First-principles data

1. TiIrRuGe [I$\bar{4}$m2], using the TiIrCoGe cell parameters: PBEsol (remark: without LO-TO splitting) highest zone-center phonon 305 cm⁻¹
2. Al$_3$PAs$_2$ [P3m1], under uniaxial strain of +2% in the [1$\bar{1}$00] direction: r2SCAN (remark: without LO-TO splitting) highest zone-center phonon 433 cm⁻¹
3. Ta2CrIr [P4/mmm], -3.6% biaxial strain in the (001) plane: r2SCAN (remark: without LO-TO splitting) highest zone-center phonon 286 cm⁻¹
4. CaSbO$_2$Cl [P2$_1$/m], biaxial ε$_∥$ = +2%, (001) plane: PBEsol (remark: without LO-TO splitting) highest zone-center phonon 629 cm⁻¹
5. Ga$_5$N$_2$As$_2$Sb [R3m], biaxial ε$_∥$ = +2%, (0001) plane: PBEsol (remark: doubtful: differences from other cells or methods may come from unequal k-meshes, smearings or other settings; without LO-TO splitting) highest zone-center phonon 593 cm⁻¹
6. MgZn$_2$F$_6$ [P$\bar{3}$1m], at 4 GPa: r2SCAN (remark: without LO-TO splitting) highest zone-center phonon 507 cm⁻¹
7. CaNi$_3$ZnAl [P2/m], under uniaxial strain of -0.5% in the [100] direction: PBEsol (remark: without LO-TO splitting) highest zone-center phonon 374 cm⁻¹
8. V$_3$Mo$_2$ [R$\bar{3}$m]: PET-OMat-S (machine-learned potential) (remark: without LO-TO splitting) highest zone-center phonon 261 cm⁻¹
9. Mn2FeSi [P4/mmm], on the lattice of Mn2FeZn: PBEsol (remark: without LO-TO splitting) highest zone-center phonon 339 cm⁻¹
10. BaZnOS [P6$_3$mc]: PBEsol+D3(BJ) (remark: without LO-TO splitting) highest zone-center phonon 616 cm⁻¹
11. L12 VPd$_3$, biaxial ε$_∥$ = +1.6%, (111) plane: PBEsol (remark: not the ground state; without LO-TO splitting) highest zone-center phonon 219 cm⁻¹
12. CaTiF$_6$ [Fm$\bar{3}$m]: r²SCAN+D3(BJ) (remark: without LO-TO splitting) highest zone-center phonon 659 cm⁻¹
13. NaSeO$_4$ [P$\bar{1}$]: HSE06 (remark: without LO-TO splitting) highest zone-center phonon 991 cm⁻¹
14. Ga4TeSeS2 [R3m]: rVV10 (remark: without LO-TO splitting) highest zone-center phonon 301 cm⁻¹
15. Cu$_4$SnGeS$_6$ [Cm], biaxial ε$_∥$ = +3%, (100) plane: PBEsol (remark: without LO-TO splitting) highest zone-center phonon 339 cm⁻¹
16. Y2FeZnC [P4/mmm]: PBEsol (remark: without LO-TO splitting) highest zone-center phonon 755 cm⁻¹
17. TaPt [Cmcm]: EAM (force field) (remark: without LO-TO splitting) highest zone-center phonon 142 cm⁻¹
18. MoP$_2$ [Cmc2$_1$], under uniaxial strain of -1.5% in the [100] direction: HSE12s (remark: without LO-TO splitting) highest zone-center phonon 567 cm⁻¹
19. ScCdNi$_4$ [F$\bar{4}$3m], under uniaxial strain of +2% in the [001] direction: MACE-MPA-0 (machine-learned potential) (remark: without LO-TO splitting) highest zone-center phonon 274 cm⁻¹
20. ordered Sn$_{0.5}$Ge$_{0.5}$N [I$\bar{4}$2d]: PET-MAD-S 1.6 (machine-learned potential) (remark: without LO-TO splitting) highest zone-center phonon 806 cm⁻¹
21. PdIn$_2$ [P4/mmm]: AM05 (remark: without LO-TO splitting) highest zone-center phonon 175 cm⁻¹
22. MgZr$_3$ [I4/mmm], biaxial ε$_∥$ = -0.75%, (001) plane: EAM (force field) (remark: without LO-TO splitting) highest zone-center phonon 299 cm⁻¹
23. AgAlGe [F-43m]: LDA (remark: without LO-TO splitting) highest zone-center phonon 229 cm⁻¹
24. B2 NiAl, under uniaxial strain of +2% in the [110] direction: HSE06 (remark: without LO-TO splitting) highest zone-center phonon 297 cm⁻¹